First-principles data

formula	case	method	remark	activation energy from the adsorbed state [eV]	transition-state energy vs. reactants at infinite separation [eV]	reverse barrier [eV]	maximum energy climb along the reaction path, from any state to a later one [eV]
adsorbate-free Ni(111)	etch step CF4(g) → CF3 (on 1 Ni) + F (on 3 Ni) (CF4 breaking its C-F bond), 0.83 nm² cell	RPBE//r²SCAN+rVV10	not checked against measurements	1.85	2.02	1.40	2.02